- LiMgBeInTe4 in I-4: r2SCAN+rVV10 ΔHf -0.73 eV/atom
- InGa3Sb4 in Pmn21: r2SCAN+rVV10 ΔHf -0.19 eV/atom
- KZr₂O₂N in P6₃mc: DFT (PBEsol) density ρ 5.62 g/cm^3, E_hull (compound itself excluded from the hull) 29 meV/atom
- α-gallium sesquioxide(10-17) slab in R-3c: DFT (r2SCAN) specific surface energy 1.49 J m⁻²